DFT results

When neutral Sr on the Ca site in CaSiSr [P31m, trigonal] (27-atom cell, from the pure elements) is calculated with PET-OMat-S (machine-learned potential), the formation energy is 0.3 eV.
We ran r2SCAN+rVV10 on the (110) surface of Cs2WBr6 [Fm-3m] (11.2 Å film) (remark: doubtful: it includes the strain energy of another functional's geometry) and found that its γ<sub>surf</sub> is 0.2 J m-2.